Relaxed structures from a DFT study of La on Au's site at the coherent twin boundary on (111) in Au (Fm-3m)

They can include metastable forms, forms that only their symmetry keeps from distorting, and reference structures, such as a clean host or a free molecule. Many lattices were held, and may come from another functional. Learned potentials proposed many of the starting structures, and made any amorphous part.

A periodic cell with the fault and a point defect at one site (167 Au and 1 La atoms), relaxed in r2SCAN:
168
Lattice="8.7537 -5.054 0 0 10.108 0 0 0 33.4169" pbc="T T T"
Au 5.785 -3.34 2.265
Au 7.292 -0.866 2.331
Au 1.462 -0.844 2.285
Au 4.358 -0.828 2.331
Au 0 1.688 2.285
Au 2.968 1.714 2.265
Au 5.858 1.693 2.331
Au 1.462 4.188 2.331
Au 4.395 4.226 2.331
Au 7.292 4.21 2.285
Au 0 6.68 2.265
Au 2.896 6.747 2.331
Au 7.239 -4.179 4.616
Au 1.515 0.875 4.616
Au 0 8.359 4.616
Au 5.78 -1.671 4.7
Au 7.311 0.787 4.7
Au 4.417 0.884 4.7
Au 2.974 3.383 4.7
Au 1.443 5.841 4.7
Au 4.337 5.938 4.7
Au 2.854 -1.648 4.75
Au 0 3.296 4.75
Au 5.9 3.406 4.75
Au 4.296 -2.48 7.132
Au 7.176 -2.482 7.132
La 0 0 7.132
Au 5.836 0 7.132
Au 3.017 0.08 7.132
Au 7.315 2.402 7.132
Au 1.578 2.572 7.132
Au 4.457 2.573 7.132
Au 0 4.961 7.132
Au 2.918 5.054 7.132
Au 5.737 5.134 7.132
Au 1.439 7.456 7.132
Au 2.854 -1.648 9.513
Au 0 3.296 9.513
Au 5.9 3.406 9.513
Au 7.239 -4.179 9.648
Au 5.78 -1.671 9.564
Au 7.311 0.787 9.564
Au 1.515 0.875 9.648
Au 4.417 0.884 9.564
Au 2.974 3.383 9.564
Au 1.443 5.841 9.564
Au 4.337 5.938 9.564
Au 0 8.359 9.648
Au 7.292 -0.866 11.932
Au 4.358 -0.828 11.932
Au 5.858 1.693 11.932
Au 1.462 4.188 11.932
Au 4.395 4.226 11.932
Au 2.896 6.747 11.932
Au 5.785 -3.34 11.999
Au 1.462 -0.844 11.979
Au 0 1.688 11.979
Au 2.968 1.714 11.999
Au 7.292 4.21 11.979
Au 0 6.68 11.999
Au 4.353 -2.513 14.349
Au 7.287 -2.525 14.335
Au 0 0 14.34
Au 2.923 0.006 14.335
Au 5.836 0 14.32
Au 1.467 2.529 14.335
Au 4.401 2.541 14.349
Au 7.297 2.519 14.335
Au 0 5.026 14.349
Au 2.918 5.054 14.32
Au 5.83 5.06 14.335
Au 1.457 7.573 14.335
Au 7.294 -4.211 16.709
Au 2.91 -1.68 16.715
Au 5.835 -1.684 16.707
Au 1.46 0.843 16.709
Au 4.378 0.843 16.707
Au 7.295 0.841 16.707
Au 0 3.361 16.715
Au 2.919 3.37 16.707
Au 5.843 3.374 16.715
Au 1.459 5.895 16.707
Au 4.376 5.897 16.707
Au 0 8.423 16.709
Au 5.835 -3.369 19.084
Au 1.457 -0.841 19.087
Au 4.377 -0.843 19.081
Au 7.295 -0.842 19.081
Au 0 1.682 19.087
Au 2.919 1.685 19.084
Au 5.835 1.685 19.081
Au 1.459 4.212 19.081
Au 4.377 4.211 19.081
Au 7.297 4.213 19.087
Au 0 6.738 19.084
Au 2.919 6.739 19.081
Au 4.378 -2.528 21.457
Au 7.296 -2.525 21.455
Au 0 0 21.463
Au 2.919 -0.002 21.455
Au 5.836 0 21.454
Au 1.458 2.529 21.455
Au 4.376 2.526 21.457
Au 7.293 2.527 21.455
Au 0 5.055 21.457
Au 2.918 5.054 21.454
Au 5.835 5.052 21.455
Au 1.461 7.581 21.455
Au 7.293 -4.211 23.84
Au 2.918 -1.685 23.84
Au 5.838 -1.684 23.84
Au 1.461 0.843 23.84
Au 4.377 0.84 23.84
Au 7.293 0.844 23.84
Au 0 3.37 23.84
Au 2.916 3.37 23.84
Au 5.836 3.369 23.84
Au 1.461 5.898 23.84
Au 4.377 5.894 23.84
Au 0 8.421 23.84
Au 4.378 -2.528 26.223
Au 7.296 -2.525 26.225
Au 0 0 26.218
Au 2.919 -0.002 26.225
Au 5.836 0 26.227
Au 1.458 2.529 26.225
Au 4.376 2.526 26.223
Au 7.293 2.527 26.225
Au 0 5.055 26.223
Au 2.918 5.054 26.227
Au 5.835 5.052 26.225
Au 1.461 7.581 26.225
Au 5.835 -3.369 28.596
Au 1.457 -0.841 28.593
Au 4.377 -0.843 28.599
Au 7.295 -0.842 28.599
Au 0 1.682 28.593
Au 2.919 1.685 28.596
Au 5.835 1.685 28.599
Au 1.459 4.212 28.599
Au 4.377 4.211 28.599
Au 7.297 4.213 28.593
Au 0 6.738 28.596
Au 2.919 6.739 28.599
Au 7.294 -4.211 30.972
Au 2.91 -1.68 30.965
Au 5.835 -1.684 30.974
Au 1.46 0.843 30.972
Au 4.378 0.843 30.974
Au 7.295 0.841 30.974
Au 0 3.361 30.965
Au 2.919 3.37 30.974
Au 5.843 3.374 30.965
Au 1.459 5.895 30.974
Au 4.376 5.897 30.974
Au 0 8.423 30.972
Au 4.353 -2.513 33.332
Au 7.287 -2.525 33.345
Au 0 0 33.34
Au 2.923 0.006 33.345
Au 1.467 2.529 33.345
Au 4.401 2.541 33.332
Au 7.297 2.519 33.345
Au 0 5.026 33.332
Au 5.83 5.06 33.345
Au 1.457 7.573 33.345
Au 5.836 0 33.361
Au 2.918 5.054 33.361

A periodic cell with the fault and a point defect at one site (167 Au and 1 La atoms), relaxed in r2SCAN:
168
Lattice="8.7537 -5.054 0 0 10.108 0 0 0 33.4169" pbc="T T T"
Au 8.705 -3.341 2.248
Au 2.967 1.713 2.248
Au 1.459 9.209 2.248
Au 5.808 -3.342 2.317
Au 4.337 -0.82 2.348
Au 7.257 -0.831 2.317
Au 5.864 1.712 2.317
Au 1.459 4.166 2.348
Au 4.414 4.223 2.317
Au 7.334 4.234 2.348
Au 0.009 6.701 2.317
Au 2.909 6.701 2.317
Au 5.834 -1.684 4.735
Au 8.709 -1.614 4.737
Au 4.46 0.846 4.737
Au 7.295 0.842 4.731
Au 8.715 3.296 4.737
Au 2.962 3.44 4.737
Au 5.837 3.37 4.735
Au 1.459 5.894 4.735
Au 4.377 5.896 4.731
Au 7.212 5.9 4.737
Au 2.956 8.35 4.737
La 1.459 0.842 4.766
Au 7.338 -2.552 7.146
Au 4.334 2.502 7.146
Au 1.459 7.631 7.146
Au 4.416 -2.546 7.16
Au 2.989 -0.041 7.249
Au 5.872 -0.025 7.16
Au 7.256 2.508 7.16
Au 1.459 2.609 7.249
Au 5.8 5.029 7.16
Au 8.682 5.013 7.249
Au 0.004 5.097 7.16
Au 2.914 5.097 7.16
Au 5.826 -1.679 9.547
Au 5.846 3.375 9.547
Au 1.459 5.885 9.547
Au 7.273 -4.196 9.593
Au 8.729 -1.674 9.593
Au 1.459 0.842 9.565
Au 7.295 0.842 9.562
Au 4.399 0.858 9.593
Au 2.943 3.38 9.593
Au 4.377 5.896 9.562
Au 0.003 8.396 9.593
Au 2.915 8.396 9.593
Au 1.459 -0.841 11.947
Au 4.373 -0.84 11.946
Au 0.001 1.684 11.947
Au 2.917 1.684 11.947
Au 1.459 4.208 11.946
Au 7.298 4.214 11.946
Au 5.826 -3.358 11.951
Au 7.28 -0.84 11.951
Au 5.846 1.696 11.951
Au 4.392 4.214 11.951
Au 0.005 6.725 11.951
Au 2.913 6.725 11.951
Au 4.373 -2.525 14.324
Au 7.295 -2.527 14.321
Au 0.001 0.001 14.323
Au 2.917 0.001 14.323
Au 5.832 0.002 14.324
Au 1.459 2.526 14.323
Au 4.377 2.527 14.321
Au 7.298 2.529 14.324
Au 0 5.05 14.324
Au 2.918 5.05 14.324
Au 5.839 5.056 14.324
Au 1.459 7.581 14.321
Au 7.296 -4.211 16.699
Au 2.917 -1.684 16.699
Au 5.836 -1.685 16.697
Au 1.459 0.842 16.698
Au 4.376 0.843 16.699
Au 7.295 0.842 16.695
Au 0 3.368 16.699
Au 2.918 3.368 16.699
Au 5.835 3.369 16.697
Au 1.459 5.897 16.697
Au 4.377 5.896 16.695
Au 0.001 8.424 16.699
Au 5.836 -3.37 19.071
Au 1.459 -0.841 19.073
Au 4.378 -0.843 19.071
Au 7.295 -0.842 19.071
Au 0.001 1.684 19.073
Au 2.917 1.684 19.073
Au 5.836 1.684 19.071
Au 1.459 4.213 19.071
Au 4.376 4.212 19.071
Au 7.293 4.211 19.071
Au 0 6.739 19.071
Au 2.918 6.739 19.071
Au 4.377 -2.528 21.446
Au 7.295 -2.527 21.446
Au 2.919 -0.001 21.445
Au 5.836 0 21.446
Au 1.459 2.528 21.445
Au 4.377 2.527 21.446
Au 7.295 2.526 21.446
Au -0.001 5.054 21.446
Au 2.918 5.054 21.446
Au 5.835 5.054 21.446
Au 8.752 5.053 21.445
Au 1.459 7.581 21.446
Au 2.919 -1.685 23.831
Au 5.837 -1.685 23.83
Au 1.459 0.842 23.825
Au 4.378 0.841 23.831
Au 7.295 0.842 23.833
Au 0.001 3.371 23.831
Au 2.917 3.371 23.831
Au 5.835 3.369 23.83
Au 8.752 3.369 23.831
Au 1.459 5.897 23.83
Au 4.377 5.896 23.833
Au 7.294 5.895 23.831
Au 4.378 -2.527 26.217
Au 7.295 -2.527 26.215
Au 0.002 0.001 26.212
Au 2.916 0.001 26.212
Au 5.836 -0.001 26.217
Au 1.459 2.524 26.212
Au 4.377 2.527 26.215
Au 7.294 2.527 26.217
Au 0.001 5.055 26.217
Au 2.917 5.055 26.217
Au 5.836 5.053 26.217
Au 1.459 7.581 26.215
Au 5.835 -3.369 28.591
Au 1.459 -0.843 28.591
Au 4.369 -0.838 28.584
Au 7.294 -0.842 28.591
Au 0 1.685 28.591
Au 2.918 1.685 28.591
Au 5.837 1.685 28.591
Au 1.459 4.203 28.584
Au 4.378 4.212 28.591
Au 7.302 4.216 28.584
Au 0 6.738 28.591
Au 2.918 6.738 28.591
Au 7.29 -4.206 30.966
Au 5.814 -1.672 30.951
Au 8.747 -1.684 30.966
Au 1.459 0.842 30.962
Au 4.381 0.848 30.966
Au 7.295 0.842 30.976
Au 2.925 3.37 30.966
Au 5.857 3.382 30.951
Au 1.459 5.871 30.951
Au 4.377 5.896 30.976
Au 0.002 8.417 30.966
Au 2.915 8.417 30.966
Au 7.25 -2.501 33.306
Au 2.92 -0.001 33.326
Au 1.459 2.529 33.326
Au 4.421 2.553 33.306
Au 8.752 5.053 33.326
Au 1.459 7.53 33.306
Au 5.821 0.012 33.36
Au 8.751 -0.018 33.36
Au 7.312 2.533 33.36
Au 2.921 5.036 33.36
Au 5.85 5.066 33.36
Au 4.359 7.587 33.36

A periodic cell with the fault and a point defect at one site (167 Au and 1 La atoms), relaxed in r2SCAN:
168
Lattice="8.7537 -5.054 0 0 10.108 0 0 0 33.4169" pbc="T T T"
Au 5.836 -3.369 2.354
Au 8.67 -3.37 2.353
Au 4.419 -0.915 2.353
Au 7.296 -0.843 2.354
La 2.918 1.685 2.355
Au 5.92 1.684 2.353
Au 7.294 4.211 2.354
Au 1.418 4.285 2.353
Au 4.418 4.285 2.353
Au 0 6.739 2.354
Au 2.918 6.74 2.354
Au 1.416 9.193 2.353
Au 2.918 -1.637 4.741
Au 0.042 3.345 4.741
Au 5.794 3.345 4.741
Au 5.877 -1.698 4.771
Au 1.399 0.808 4.846
Au 4.436 0.808 4.846
Au 7.327 0.813 4.771
Au 2.918 3.438 4.846
Au 8.713 3.356 4.771
Au 1.468 5.939 4.771
Au 4.368 5.939 4.771
Au 7.262 5.867 4.771
Au 4.383 -2.505 7.155
Au 7.311 -2.543 7.155
Au 2.918 0.002 7.187
Au 5.886 -0.029 7.214
Au 1.461 2.526 7.187
Au 4.375 2.526 7.187
Au 7.279 2.511 7.155
Au 0.022 5.048 7.155
Au 5.814 5.048 7.155
Au 8.704 5.025 7.214
Au 2.918 5.111 7.214
Au 1.453 7.603 7.155
Au 7.286 -4.207 9.568
Au 5.836 -1.694 9.568
Au 8.749 -1.682 9.553
Au 1.456 0.841 9.559
Au 4.38 0.841 9.559
Au 7.303 0.847 9.568
Au 2.918 3.373 9.559
Au 5.841 3.372 9.553
Au 1.451 5.901 9.568
Au 4.385 5.901 9.568
Au 0 8.414 9.568
Au 2.918 8.418 9.553
Au 5.836 -3.369 11.946
Au 1.461 -0.841 11.933
Au 4.375 -0.841 11.933
Au 7.295 -0.843 11.933
Au 0.002 1.686 11.933
Au 2.918 1.685 11.93
Au 5.833 1.686 11.933
Au 1.459 4.209 11.933
Au 4.377 4.209 11.933
Au 7.294 4.211 11.933
Au 0 6.739 11.946
Au 2.918 6.739 11.933
Au 4.376 -2.525 14.311
Au 7.297 -2.527 14.311
Au 0 0 14.309
Au 2.918 0.002 14.311
Au 5.836 0 14.309
Au 1.461 2.526 14.311
Au 4.375 2.526 14.311
Au 7.293 2.527 14.311
Au 0.001 5.052 14.311
Au 2.918 5.054 14.309
Au 5.835 5.052 14.311
Au 1.46 7.583 14.311
Au 7.295 -4.211 16.685
Au 2.918 -1.685 16.687
Au 5.836 -1.685 16.685
Au 1.459 0.842 16.686
Au 4.377 0.842 16.686
Au 7.295 0.843 16.685
Au 0 3.369 16.687
Au 2.918 3.37 16.686
Au 5.836 3.369 16.687
Au 1.459 5.896 16.685
Au 4.377 5.896 16.685
Au 0 8.423 16.685
Au 5.836 -3.369 19.062
Au 1.458 -0.842 19.062
Au 4.378 -0.842 19.062
Au 7.295 -0.842 19.063
Au -0.001 1.684 19.062
Au 2.918 1.685 19.06
Au 5.836 1.684 19.062
Au 1.459 4.213 19.062
Au 4.376 4.213 19.062
Au 7.295 4.212 19.063
Au 0 6.739 19.062
Au 2.918 6.739 19.063
Au 4.378 -2.527 21.439
Au 7.295 -2.528 21.439
Au -0.001 0 21.439
Au 2.918 0 21.435
Au 5.836 0 21.439
Au 1.459 2.527 21.435
Au 4.376 2.527 21.435
Au 7.295 2.526 21.439
Au 0.001 5.055 21.439
Au 2.918 5.055 21.439
Au 5.835 5.055 21.439
Au 1.458 7.581 21.439
Au 7.295 -4.212 23.827
Au 2.918 -1.685 23.824
Au 5.836 -1.684 23.827
Au 1.461 0.844 23.821
Au 4.374 0.844 23.821
Au 7.295 0.842 23.827
Au -0.001 3.37 23.824
Au 2.918 3.366 23.821
Au 5.837 3.37 23.824
Au 1.459 5.897 23.827
Au 4.376 5.897 23.827
Au 0 8.424 23.827
Au 7.293 -2.527 26.213
Au 0.008 0.005 26.205
Au 2.918 -0.001 26.212
Au 5.828 0.005 26.205
Au 8.753 0.001 26.213
Au 1.458 2.527 26.212
Au 4.378 2.527 26.212
Au 7.296 2.527 26.213
Au 2.918 5.045 26.205
Au 5.837 5.055 26.213
Au 1.459 7.579 26.213
Au 4.377 7.579 26.213
Au 5.836 -3.369 28.597
Au 8.749 -3.364 28.585
Au 4.374 -0.849 28.585
Au 7.271 -0.829 28.571
Au 2.918 1.685 28.58
Au 5.84 1.69 28.585
Au 1.452 4.213 28.585
Au 4.384 4.213 28.585
Au 7.318 4.225 28.571
Au 0 6.739 28.597
Au 2.918 6.711 28.571
Au 1.462 9.259 28.585
Au 8.705 -1.657 30.921
Au 1.458 0.842 30.943
Au 4.378 0.842 30.943
Au 2.918 3.371 30.943
Au 5.884 3.397 30.921
Au 2.918 8.367 30.921
Au 7.31 -4.198 30.981
Au 5.817 -1.678 30.981
Au 7.28 0.856 30.981
Au 1.455 5.877 30.981
Au 4.381 5.877 30.981
Au 0.019 8.43 30.981
Au 2.918 -0.064 33.274
Au 1.403 2.559 33.274
Au 4.432 2.559 33.274
Au 7.265 -2.499 33.353
Au 0.04 0.023 33.381
Au 5.796 0.023 33.381
Au 8.714 0.012 33.353
Au 7.325 2.555 33.353
Au 2.918 5.008 33.381
Au 5.875 5.066 33.353
Au 1.468 7.541 33.353
Au 4.368 7.541 33.353

A periodic cell with the fault and a point defect at one site (167 Au and 1 La atoms), relaxed in r2SCAN:
168
Lattice="8.7537 -5.054 0 0 10.108 0 0 0 33.4169" pbc="T T T"
Au 5.874 -3.392 2.36
Au 4.406 -0.869 2.389
Au 7.303 -0.804 2.389
Au 2.879 1.662 2.36
Au 5.798 1.673 2.389
Au 4.348 4.185 2.389
Au 1.451 4.25 2.389
Au 2.955 6.727 2.389
Au 0 6.783 2.36
Au 1.514 -0.874 2.468
Au 0 1.749 2.468
Au 7.239 4.18 2.468
Au 7.292 -4.21 4.798
Au 2.965 -1.712 4.822
Au 5.853 -1.69 4.765
Au 1.462 0.844 4.798
Au 4.363 0.83 4.765
Au 7.291 0.86 4.765
Au 5.789 3.342 4.822
Au 0 3.424 4.822
Au 2.9 3.364 4.765
Au 1.463 5.914 4.765
Au 4.39 5.884 4.765
Au 0 8.42 4.798
Au 4.398 -2.539 7.187
Au 7.298 -2.522 7.169
Au 0 0 7.171
Au 2.921 -0.005 7.169
Au 5.836 0 7.163
Au 1.456 2.532 7.169
Au 4.356 2.515 7.187
Au 7.289 2.527 7.169
Au 5.833 5.049 7.169
Au 0 5.078 7.187
Au 2.918 5.054 7.163
Au 1.465 7.581 7.169
Au 7.296 -4.212 9.553
Au 2.92 -1.686 9.555
Au 5.841 -1.684 9.56
Au 1.458 0.842 9.553
Au 4.374 0.838 9.56
Au 7.292 0.847 9.56
Au 0 3.371 9.555
Au 2.912 3.37 9.56
Au 5.834 3.368 9.555
Au 1.462 5.901 9.56
Au 4.379 5.891 9.56
Au 0 8.425 9.553
Au 5.837 -3.37 11.932
Au 1.458 -0.842 11.93
Au 4.377 -0.844 11.93
Au 7.297 -0.841 11.93
Au 0 1.684 11.93
Au 2.916 1.684 11.932
Au 5.834 1.686 11.93
Au 1.457 4.213 11.93
Au 4.377 4.21 11.93
Au 7.296 4.212 11.93
Au 0 6.741 11.932
Au 2.92 6.74 11.93
Au 4.377 -2.527 14.307
Au 7.295 -2.526 14.304
Au 0 0 14.306
Au 2.918 -0.001 14.304
Au 5.836 0 14.302
Au 1.459 2.528 14.304
Au 4.376 2.527 14.307
Au 7.294 2.527 14.304
Au 0 5.055 14.307
Au 2.918 5.054 14.302
Au 5.835 5.053 14.304
Au 1.46 7.581 14.304
Au 7.294 -4.211 16.678
Au 2.917 -1.684 16.679
Au 5.837 -1.684 16.678
Au 1.46 0.843 16.678
Au 4.377 0.841 16.678
Au 7.293 0.843 16.678
Au 0 3.368 16.679
Au 2.917 3.37 16.678
Au 5.837 3.37 16.679
Au 1.46 5.897 16.678
Au 4.376 5.895 16.678
Au 0 8.423 16.678
Au 5.834 -3.368 19.051
Au 1.458 -0.842 19.052
Au 4.377 -0.842 19.053
Au 7.294 -0.843 19.053
Au 0 1.683 19.052
Au 2.92 1.686 19.051
Au 5.837 1.685 19.053
Au 1.459 4.211 19.053
Au 4.377 4.212 19.053
Au 7.296 4.212 19.052
Au 0 6.737 19.051
Au 2.917 6.739 19.053
Au 4.375 -2.526 21.426
Au 7.294 -2.529 21.424
Au 0 0 21.428
Au 2.917 0.002 21.424
Au 5.836 0 21.428
Au 1.46 2.525 21.424
Au 4.379 2.528 21.426
Au 7.297 2.527 21.424
Au 0 5.052 21.426
Au 2.918 5.054 21.428
Au 5.837 5.056 21.424
Au 1.457 7.581 21.424
Au 7.295 -4.212 23.814
Au 2.911 -1.68 23.805
Au 5.835 -1.685 23.811
Au 1.459 0.842 23.814
Au 4.377 0.843 23.811
Au 7.295 0.841 23.811
Au 0 3.361 23.805
Au 2.919 3.369 23.811
Au 5.843 3.374 23.805
Au 1.459 5.895 23.811
Au 4.376 5.897 23.811
Au 0 8.423 23.814
Au 4.355 -2.514 26.181
Au 7.288 -2.525 26.197
Au 0 0 26.195
Au 2.923 0.005 26.197
Au 5.836 0 26.206
Au 1.465 2.529 26.197
Au 4.399 2.54 26.181
Au 7.297 2.521 26.197
Au 0 5.029 26.181
Au 2.918 5.054 26.206
Au 5.831 5.059 26.197
Au 1.457 7.574 26.197
Au 5.789 -3.343 28.533
Au 2.964 1.711 28.533
Au 0 6.685 28.533
Au 7.291 -0.86 28.592
Au 1.462 -0.844 28.555
Au 4.364 -0.83 28.592
Au 0 1.688 28.555
Au 5.853 1.69 28.592
Au 1.463 4.194 28.592
Au 4.39 4.224 28.592
Au 7.292 4.21 28.555
Au 2.901 6.744 28.592
Au 7.241 -4.18 30.887
Au 1.513 0.874 30.887
Au 0 8.361 30.887
Au 2.88 -1.663 30.996
Au 5.799 -1.673 30.967
Au 7.303 0.804 30.967
Au 4.405 0.869 30.967
Au 0 3.325 30.996
Au 2.955 3.381 30.967
Au 5.874 3.391 30.996
Au 1.451 5.858 30.967
Au 4.348 5.923 30.967
Au 4.377 -2.527 33.386
Au 7.253 -2.455 33.386
La 0 0 33.387
Au 3.001 0 33.386
Au 5.836 0 33.386
Au 4.377 2.527 33.386
Au 7.253 2.455 33.386
Au 1.5 2.599 33.386
Au 0 5.054 33.386
Au 2.918 5.054 33.386
Au 5.752 5.054 33.386
Au 1.501 7.509 33.386
